Within optB86b-vdW, a Si-on-Al substitution (Si_Al) (site 3 of 4) in NiCu3Al2 [P3m1, no. 156] (25% Si substitution) (remark: doubtful: the cells may be in different spin or electronic states, so their differences needn't come from the stated change) is found to have an electronic density of states near the Fermi level (within about 0.4 eV) of 0.533 states/eV per atom and a net spin magnetisation per cell of 0.294 Bohr magnetons.
A Nb-on-Ta substitution (Nb_Ta) in Ti2TaSi6 [C222, no. 21] (substituted fraction x = 1/4) was studied in r²SCAN+SOC, where its electronic density of states near the Fermi level (within about 0.4 eV) equals 0.296 states/eV per atom.
Ru2IrCuAl4 [P4/mmm] was studied in r²SCAN+rVV10, where its electronic density of states near the Fermi level (within about 0.4 eV) equals 0.298 states/eV per atom.
A neutral vacancy on the Al sublattice (V_Al) in CaAu2GaAl [P4/nmm, no. 129] (30 atoms/cell) was studied in r2SCAN, where its electronic density of states near the Fermi level (within about 0.4 eV) equals 0.413 states/eV per atom.
CaYAuGe [F-43m, no. 216] was studied in PBEsol, where its electronic density of states near the Fermi level (within about 0.4 eV) equals 0.359 states/eV per atom.
Within SG4, SrNiCuSi [P-6m2, no. 187] is found to have an electronic density of states near the Fermi level (within about 0.4 eV) of 0.502 states/eV per atom.
Within WC, Cd substituting for Zn in Ca2Ag5Zn2 [P4/mmm] (1 in 8) is found to have an electronic density of states near the Fermi level (within about 0.4 eV) of 0.385 states/eV per atom.
Within r2SCAN, NbMn [Pm-3m, no. 221] is found to have an electronic density of states near the Fermi level (within about 0.4 eV) of 0.363 states/eV per atom.
PrPd2Si2 [I4/mmm, no. 139] was studied in PBEsol (remark: not the ground state; doubtful: the run may have ended in a false, metastable or unconverged electronic or spin state), where its electronic density of states near the Fermi level (within about 0.4 eV) equals 1.834 states/eV per atom and its spin polarization near the Fermi level equals 64.16 %.
Within PBEsol, TiNbCN [P4mm, no. 99] is found to have an electronic density of states near the Fermi level (within about 0.4 eV) of 0.401 states/eV per atom.
A Bi-on-Y substitution (Bi_Y) in YB4 [P4/mbm, no. 127] (substituted fraction x = 1/8) was studied in HSE06, where its electronic density of states near the Fermi level (within about 0.4 eV) equals 0.089 states/eV per atom.
Co substituting for Ni in ZrNi2Si2 [I4/mmm] (1 in 10) was studied in r²SCAN+rVV10, where its electronic density of states near the Fermi level (within about 0.4 eV) equals 0.524 states/eV per atom, its spin polarization near the Fermi level equals -6.72 %, its net spin magnetisation per cell equals 2.025 Bohr magnetons and its largest on-site spin moment equals 1.119 Bohr magnetons.